Simulation summary

RhNi7 (Fm-3m) by PBEsol+DMFT => largest lasting moment of a d shell in the paramagnet 0.431 μB, largest instantaneous moment of a d shell 1.225 μB, mass enhancement of the quasiparticles 2.138
Sc2HfPt2 (P-3m1) by LDA => theoretical band gap 0.00 eV